{"formula": "substitutional N on an O site with added F near the amorphous SiO2/amorphous InGaZnO4 interface", "case": "within non-crystalline InGaZnO4, 3.0 Å from interface no. 1", "xc": "r2SCAN meta-GGA", "remark": "one site in one model; shallow levels aren't counted; includes a wider rearrangement of the stack; its depth differs with its charge", "q for E_VBM ≤ E_F ≤ E_CBM in a-InGaZnO4 [e]": 4}